DFT results

With r2SCAN, we obtain for cubic TaB in Fm-3m, no. 225 a ρ_calc of 13.23 g/cm³, an energy relative to competing phases of 157 meV atom⁻¹, a cohesive energy of 7.80 eV/atom and a DOS(EF) of 0.16 per eV per atom. In the lab, TaB (orthorhombic, Cmcm) shows a density of 14.2 g/cm³ (298 K).
With r²SCAN+rVV10, we obtain for cubic AlAs (110) on rhombohedral RbLaO₂ (10-14) a work of separation (WoS) of 0.744 J/m2, a closest atomic contact across the interface of 1.74 Å and a potential step due to the interface dipole of 2.14 eV.
Calculations on Fm-3m Al(100) on I41/a CaWO4(001), fit 2 with r²SCAN+rVV10 (remark: this method failed a lab check: work of separation) yield a work of separation (WoS) of 0.603 J/m2.
Calculations on Fm-3m RbF(100) on I4/mmm Sr3Ti2O7(001) with r²SCAN+rVV10 with HSE06 band edges yield a VBO (film − the substrate) of -3.74 eV and a CBO (film − the substrate) of 0.546 eV.